Calculated properties

r2SCAN+rVV10 run on slab model of the orthorhombic Pca21 ZrO2 (011) surface (free-standing, 8 cation layers), polar axis c, with 1 × (F⁻ added on the positive face and O replaced by F on the negative face) per 38 Å² cell (remark: not checked against measurements) finished: mean bond length of F bound to 1 cation (at the polarization's positive face) = 1.91 Å, mean Bader charge of F bound to 1 cation (at the polarization's positive face) = -0.70 e, average bond length of 2-fold coordinated O at the positive polar surface = 1.99 Å, average net atomic charge (Bader) of oxygen with 2 cation neighbors at the polarization's positive face = -1.25 e, average bond length of 3-fold coordinated O at the positive polar surface = 2.11 Å, average net atomic charge (Bader) of oxygen with 3 cation neighbors at the polarization's positive face = -1.30 e